Computed values

| Formula | Symmetry | Method | Remark | Heat of formation [eV per atom] |
|---|---|---|---|---|
| rhombohedral ordered Cd0.2Hg0.4Zn0.4S | R3m, no. 160 | PET-OMAD-S (machine-learned potential) | - | -0.50 |
| CaScCu2Ga2 | P-3m1 | LAK | - | -0.46 |
| monoclinic AlCdAuTe3 | Cm, no. 8 | SCAN | doubtful: it includes the strain energy of another functional's geometry | -0.38 |
| cubic InIrMn2 | F-43m, no. 216 | r2SCAN | not the ground state | -0.25 |
| orthorhombic ordered Ba0.5Sr0.5CaZnTe3 | Amm2, no. 38 | MS-PBEl | - | -1.30 |
| Na2CaCl4 | Cmmm | BEEF-vdW | - | -2.23 |
| monoclinic K2HOCl | P21/m, no. 11 | LDA | doubtful: it includes the strain energy of another functional's geometry | -1.77 |
| monoclinic SnZnAu2SeTe3 | Cm, no. 8 | r2SCAN | - | -0.20 |
| tetragonal PdPtAuTa | I-4m2, no. 119 | r2SCAN+SOC | - | -0.41 |
| Ba2CaTe3 | P-3m1 | N12 | - | -1.56 |
| monoclinic La4Ba2S5O3 | Cm, no. 8 | PBEsol+D3 | doubtful: it includes the strain energy of another functional's geometry | -2.60 |
| rhombohedral In4CaSb2 | R-3m, no. 166 | LDA | doubtful: it includes the strain energy of another functional's geometry | -0.15 |
| rhombohedral Mo4N3 | R-3m, no. 166 | PBEsol | - | -0.26 |
| orthorhombic TaTiSi4 | F222, no. 22 | r2SCAN+SOC | - | -0.49 |
| triclinic TlTeH | P-1, no. 2 | rVV10 | - | 0.02 |
| cubic BiNa2Cs | Fm-3m, no. 225 | PBEsol | - | -0.36 |